Calculated properties

compound	space group	method	result
Hf3Ag2In3 intermetallic	Immm, orthorhombic	DFT-r2SCAN	PDOS(EF) of hafnium 5d orbitals per eV per atom of Hf 0.74; PDOS(EF) of silver 4d orbitals per eV per atom of Ag 0.045; PDOS(EF) of indium 5s orbitals per eV per atom of In 0.026; PDOS(EF) of indium 5p orbitals per eV per atom of In 0.16
TaVCo2 intermetallic	P4/mmm, tetragonal	DFT-r2SCAN	PDOS(EF) of tantalum 5d orbitals per eV per atom of Ta 0.56; PDOS(EF) of vanadium 3d orbitals per eV per atom of V 0.70; PDOS(EF) of cobalt 3d orbitals per eV per atom of Co 0.17
V5Co	Cmmm	DFT-r2SCAN	PDOS(EF) of vanadium 3d orbitals per eV per atom of V 0.88; PDOS(EF) of cobalt 3d orbitals per eV per atom of Co 0.43
BaCa2LaIn4 intermetallic	R-3m, rhombohedral	DFT-r2SCAN	PDOS(EF) of barium 5d orbitals per eV per atom of Ba 0.35; PDOS(EF) of calcium 3d orbitals per eV per atom of Ca 0.42; PDOS(EF) of lanthanum 5d orbitals per eV per atom of La 0.67; PDOS(EF) of lanthanum 4f orbitals per eV per atom of La 0.17; PDOS(EF) of indium 5s orbitals per eV per atom of In 0.047; PDOS(EF) of indium 5p orbitals per eV per atom of In 0.53
Sc6InBi intermetallic	P4/mmm, tetragonal	DFT-r2SCAN	PDOS(EF) of scandium 3d orbitals per eV per atom of Sc 0.75; PDOS(EF) of indium 5s orbitals per eV per atom of In 0.006; PDOS(EF) of indium 5p orbitals per eV per atom of In 0.24; PDOS(EF) of bismuth 6s orbitals per eV per atom of Bi 0.006; PDOS(EF) of bismuth 6p orbitals per eV per atom of Bi 0.11
Ta2GaC MAX phase	P63/mmc, hexagonal	DFT-r2SCAN	PDOS(EF) of tantalum 5d orbitals per eV per atom of Ta 0.63; PDOS(EF) of gallium 4s orbitals per eV per atom of Ga 0.008; PDOS(EF) of gallium 4p orbitals per eV per atom of Ga 0.12; PDOS(EF) of carbon 2p orbitals per eV per atom of C 0.065
TiRhIr2Al4 intermetallic	R-3m, rhombohedral	DFT-r2SCAN	PDOS(EF) of titanium 3d orbitals per eV per atom of Ti 1.66; PDOS(EF) of rhodium 4d orbitals per eV per atom of Rh 0.29; PDOS(EF) of iridium 5d orbitals per eV per atom of Ir 0.28; PDOS(EF) of aluminum 3p orbitals per eV per atom of Al 0.13
Rh2PdSb	I4/mmm	DFT-r2SCAN	PDOS(EF) of rhodium 4d orbitals per eV per atom of Rh 1.17; PDOS(EF) of palladium 4d orbitals per eV per atom of Pd 0.85; PDOS(EF) of antimony 5s orbitals per eV per atom of Sb 0.026; PDOS(EF) of antimony 5p orbitals per eV per atom of Sb 0.18
CaMg8Rh4 intermetallic	I4/mmm, tetragonal	DFT-r2SCAN	PDOS(EF) of calcium 3d orbitals per eV per atom of Ca 0.36; PDOS(EF) of rhodium 4d orbitals per eV per atom of Rh 0.38
potassium palladium phosphide K3Pd3P2	R-3m, rhombohedral	DFT-r2SCAN	PDOS(EF) of palladium 4d orbitals per eV per atom of Pd 0.41; PDOS(EF) of phosphorus 3p orbitals per eV per atom of P 1.04
MnFe7 intermetallic	Im-3m, cubic	DFT-r2SCAN	PDOS(EF) of manganese 3d orbitals per eV per atom of Mn 0.58; PDOS(EF) of iron 3d orbitals per eV per atom of Fe 0.51
La4Ir3Ga16	P4/mmm	DFT-r2SCAN	PDOS(EF) of lanthanum 5d orbitals per eV per atom of La 0.16; PDOS(EF) of lanthanum 4f orbitals per eV per atom of La 0.058; PDOS(EF) of iridium 5d orbitals per eV per atom of Ir 0.16; PDOS(EF) of gallium 4s orbitals per eV per atom of Ga 0.025; PDOS(EF) of gallium 4p orbitals per eV per atom of Ga 0.12